Compound	Symmetry	Method	Volume [Å³/atom]
AgAu2InSb2	Cmcm	r2SCAN+rVV10	23.0
Zr2SiAsSe2	P-4m2	DFT (r2SCAN)	20.7